Calculated properties

[PBEsol] Sn2SiGeO8 [Immm, No. 71]: mean distance from Si to its 6 nearest neighbours = 1.832 Å